Experimentally, TiO (cubic, Fm-3m) has a cohesive energy of 6.4335 eV per atom (0 K). Experimentally, TiO (phase not stated) has a density of 4.95 g/cm³ (cubic). According to DFT-PBE, ε-titanium monoxide has a density of 5.08 g/cc, a cohesive energy (E_coh) of 6.76 eV per atom and a total density of states (TDOS) at E_F of 0.12 per eV per atom. At the DFT-PBE level, NiCu2Zn [P4/mmm] shows a density of 8.68 g/cc, an energy relative to competing phases of 2 meV/atom, a cohesive energy (E_coh) of 3.35 eV per atom and a total density of states (TDOS) at E_F of 0.27 per eV per atom.